Simulation summary

Compound, Space group, System, Functional, Remark, Result
rhombohedral Al4C3, #166, -, "a photodiode's simulation (drift-diffusion, with HSE06's gap and AMSET on r²SCAN's bands)", "for evenly absorbed light, since the calculation absorbs none", photodiode bandwidth 2.23 GHz; saturation current density 560.6 A/cm²
MgSiO3, P-1, -, "a photodiode's simulation (drift-diffusion, with HSE06's gap and AMSET on r²SCAN's bands)", -, photodiode bandwidth 0.09 GHz; bandwidth-efficiency product 0.04 GHz; saturation current density 25.1 A/cm²; quantum efficiency at 193 nm 41 %
Sr2Bi2S5, P-3m1, -, "a photodiode's simulation (drift-diffusion, with HSE06's gap and AMSET on r²SCAN's bands)", -, photodiode bandwidth 0.71 GHz; bandwidth-efficiency product 0.71 GHz; saturation current density 110.8 A/cm²; quantum efficiency at 355 nm 100 %
half-Heusler RhScTe, -, "wavelength: 355, thickness: 2000, diameter: 50, bias: 3, gap: HSE06, bands: hse06", "a photodiode's simulation (drift-diffusion, with HSE06's gap and carriers and r²SCAN's spectrum)", -, photodiode bandwidth 8.04 GHz; quantum efficiency at 355 nm 100 %; bandwidth-efficiency product 8.04 GHz; saturation current density 543.3 A/cm²
GaScO3, #12, "wavelength: 193, thickness: 2000, diameter: 50, bias: 3, gap: HSE06, bands: semilocal, electron mobility: 60", "a photodiode's simulation (drift-diffusion from r²SCAN and HSE06, with an input set by hand)", with an input set by hand, photodiode bandwidth 4.55 GHz; quantum efficiency at 193 nm 100 %; bandwidth-efficiency product 4.55 GHz; saturation current density 450.5 A/cm²
alpha-B2O3, P3121, "wavelength: 248, thickness: 2000, diameter: 50, bias: 3, gap: HSE06, bands: semilocal, hole mobility: 0.31", "a photodiode's simulation (drift-diffusion from r²SCAN and HSE06, with an input set by hand)", "with an input set by hand; for evenly absorbed light, since the calculation absorbs none", photodiode bandwidth 0.05 GHz; saturation current density 7.8 A/cm²
beta-GeSe2, -, -, "a photodiode's simulation (drift-diffusion, with HSE06's gap and AMSET on r²SCAN's bands)", -, photodiode bandwidth 1.00 GHz; bandwidth-efficiency product 1.00 GHz; saturation current density 38.3 A/cm²; quantum efficiency at 355 nm 100 %
SnSr2O4, #138, -, "a photodiode's simulation (drift-diffusion, with HSE06's gap and AMSET on r²SCAN's bands)", -, photodiode bandwidth 3.90 GHz; bandwidth-efficiency product 3.90 GHz; saturation current density 372.0 A/cm²; quantum efficiency at 193 nm 100 %